1. zincblende AlP: r2SCAN+rVV10 splitting between the lowest and next conduction bands at the conduction band minimum 0.93 eV, minimum splitting between the top two valence bands near the VBM 0.00 eV, m_h* along the lightest direction 0.59 m₀, hole effective mass in the heaviest direction 0.59 m₀, splitting between the spin-up and spin-down valence band maxima 0.00 eV, energy separation to the next band at the valence band maximum 0.00 eV
2. ZnIn2SnP4 in I-42m: r²SCAN formation energy per atom -0.32 eV atom⁻¹
3. Bi2OSe2 in P4/nmm: the study of doping limits (r2SCAN+rVV10, against HSE06's band edges) upper limit of the Fermi level under n-type doping, measured down from the CBM 0.02 eV, VBM-referenced Fermi energy at the hole-doping limit 0.11 eV
4. NiOs2Al3 in Cmmm: r²SCAN formation energy per atom -0.57 eV atom⁻¹
5. BiCrO3 in Pnma: HSE06 computed smallest direct gap 3.55 eV, calculated density 8.90 g/cm^3, energy above the convex hull of competing phases 43 meV atom⁻¹ [experiment: BiCrO3 (perovskite, C2/c): density 8.715 g/cm³ (from unit-cell volume)]
6. RbFe2P2 in I4/mmm, no spin: r²SCAN computed bandgap energy 0.00 eV
7. Nd3TaO7 in C2221, Ca on the Nd site: the study of a defect (r2SCAN, against HSE06's band edges, with one trapped carrier's self-interaction removed) dopant formation energy ΔE_f at E_F = E_VBM + E_g/2 -0.18 eV
8. Sc4CuAg2 in I4/mmm: r²SCAN largest local moment 0.37 Bohr magnetons, magnetization 0.11 T, magnitude of the spin polarization at the Fermi level 14 %, magnetic energy difference ΔE = E_other − E_FM (lowest-energy other order) 5 meV per magnetic atom
9. delafossite YCuO2 (01-12) in R-3m: the study of adsorption in HSE06 (starting from r2SCAN's structures) H adsorption energy (HSE06) 1.05 eV
10. In31GaSe32S16 in Cm: HSEsol computed bandgap energy 2.29 eV
11. La3Ni4Si4 (0 1 5) in Immm, non-spin-polarized: r²SCAN vacuum work function 3.66 eV
12. Ta2W3 in I4/mmm, (107) surface: r²SCAN surface energy per unit area 3.32 J m⁻²
13. Ca16VSi7O32 (0 0 1) in P1: r²SCAN surface energy per unit area 1.01 J m⁻²
14. CaHg3Se4 in P-43m: r2SCAN+rVV10 bulk modulus B_0 47 GPa
15. double perovskite Sr2NiMoO6 (1 0 1) in I4/m: r²SCAN (remark: with the H2O split) E_ad of H2O on a metal(loid) cation -1.62 eV, H2O adsorption energy minus NH3 adsorption energy on a metal/metalloid cation -0.63 eV
16. SrSmAlO4 in I4mm: DD-r2SCANH (remark: 4f levels left out) minimum direct energy gap less the fundamental gap with the dielectric-dependent hybrid DD-r²SCANH 0.29 eV